cubic Ag$_{3}$Sn$_{2}$Si$_{3}$P$_{6}$ (space group No. 217), interstitial H atom
functional: HSE06 hybrid DFT
(0/-1) level relative to the valence band maximum: 0.02 eV
(0/-1) level's depth below the conduction band minimum: 0.49 eV

rhombohedral PtS$_{2}$ (space group No. 166), S-site P
functional: HSE06 hybrid DFT
(0/-1) level relative to the valence band maximum: 0.92 eV
(0/-1) level's depth below the conduction band minimum: 1.15 eV

monoclinic RbTaO$_{3}$ (space group No. 12), Ta-site vanadium, Wyckoff 4i, at 0.26 0 0.7 in direct coordinates
functional: DD-RSH-CAM
(-1/-2) level relative to the valence band maximum: 5.18 eV
(-1/-2) level's depth below the conduction band minimum: 1.82 eV

1T-SnSe2 (space group P-3m1), Nb on Sn's site
functional: HSE06 hybrid DFT
(0/-1) level relative to the valence band maximum: 1.19 eV
(0/-1) level's depth below the conduction band minimum: 0.12 eV